r2SCAN with semicore states gives a Zn atom (bonded to 4 O at 1.88 to 2.13 Å) in amorphous InGaZnO4 with a low mass density of 4.75 g cm⁻³ (pristine, quenched model 3) (remark: such values missed their lab check; a learned potential made the glass) a ⁶⁷Zn C_Q of -33.3 MHz.